Computed values

Compound & Symmetry & System & Theory & Remark & Most positive thermodynamically stable charge state [e] & q_min (lowest stable charge state) [e] \\
\hline
GeSi₃ & P4̄m2 & interstitial F atom, ordered phase of the alloy & HSE06 & a lower state may be missing; this method missed its lab check & 1 & -1 \\
cadmoselite (CdSe) & - & Ta incorporated on the Cd sublattice & HSE06 & a further charge may be stable & 3 & 0.00 \\